Calculated properties

Formula	Symmetry	Functional	Result
tetragonal Sc₂CoPd	#123	r²SCAN	free-carrier plasma energy without interband screening 4.65 eV; minimum unscreened plasma energy over polarizations 4.25 eV; lowest plasmon frequency 12.23 eV; plasmonic figure of merit −ε′/ε″ at 633 nm 0.19; solar absorptance at zero transmittance 46 %; visible light transmission (VLT) through a 10 nm film 33 %
monoclinic Sr₂Ru₂Ge₂N	#12	r²SCAN	free-carrier plasma energy without interband screening 3.32 eV; minimum unscreened plasma energy over polarizations 1.93 eV; lowest plasmon frequency 13.92 eV; solar absorptance at zero transmittance 51 %; visible light transmission (VLT) through a 10 nm film 33 %; energy width ΔE of the hyperbolic window 0.00 eV